Task: estimate the r2SCAN result for Cu interstitial migration in orthorhombic disilicon dinitride oxide (singly positive) (remark: this method missed its lab check).
Answer: [0 0 1] migration barrier 0.24 eV

Q: What does CCSD(T) embedded in RPA+ give for H interstitial migration in monoclinic zirconia (singly negative) (remark: this method missed its lab check)?
A: The migration energy within the (1 0 0) plane is 1.55 eV.

Task: estimate the r2SCAN on a learned potential's paths result for V_{Lu} migration in C-type lutetium oxide (ion charge: 3, path: the easiest).
Answer: migration barrier 2.46 eV

Task: estimate the RPA+ on HSE06's orbitals result for Cu migration by the interstitial mechanism in ZrSiO4 (zircon-type, charge +1) (remark: this method missed its lab check).
Answer: [0 0 1] migration barrier 0.05 eV

Task: estimate the r2SCAN+U on a learned potential's paths result for O migration by the vacancy mechanism in NiAl2O4 (Imma) (charge: -2, path: the easiest).
Answer: migration barrier 0.73 eV

Q: What does r2SCAN give for V_{O} migration in θ-alumina (doubly positive) (remark: not checked against measurements)?
A: The Em (third-shortest jump, 2.70 Å) is 2.76 eV.

Task: estimate the HSE06 result for K migration by the interstitial mechanism in SnO2 (P42/mnm) (rutile, charge +1).
Answer: [0 0 1] migration barrier 0.00 eV

Task: estimate the r2SCAN on a learned potential's paths result for Zn interstitial migration in SrRhZn3 (P4/nmm, #129) (path: the easiest).
Answer: migration barrier 0.82 eV